Compound, Space group, Theory, Vibrational free energy at 50 K [meV per atom], Vibrational free energy at 100 K [meV per atom], Vibrational free energy at 200 K [meV per atom], Vibrational free energy at 298 K [meV per atom], Vibrational free energy at 600 K [meV per atom], Vibrational free energy at 1000 K [meV per atom]
Ag5BS4, Pmmn, r2SCAN meta-GGA, 36, 30, 7, -26, -167, -413